Calculated properties

amorphous InGaZnO4, metal with a share of the trapped electrons at interstitial H (charge -1; with two electrons trapped on metals) by LAK on r2SCAN geometries (remark: such values missed their lab check; a learned potential made the glass; some sites may ionize in a larger cell; some sites include a lasting rearrangement of the glass; most sites are probably less stable than at charge +1) -> size of the quadrupole coupling C_Q of ⁷¹Ga (mean over 18 sites where that is Ga) 20.8 MHz, size of the quadrupole coupling C_Q of ⁷¹Ga (lowest of 18 sites where that is Ga) 8.0 MHz, size of the quadrupole coupling C_Q of ⁷¹Ga (highest of 18 sites where that is Ga) 36.5 MHz, scatter (1σ) of the size of the quadrupole coupling C_Q of ⁷¹Ga (over 18 sites where that is Ga) 6.7 MHz